Simulation summary

Calculations on Ta2FeB2 (#127) with DFT-r2SCAN yield a bulk elastic modulus of 273 GPa. With DFT-r2SCAN, we obtain for Li2NbMoO4 (#187) a bulk elastic modulus of 163 GPa.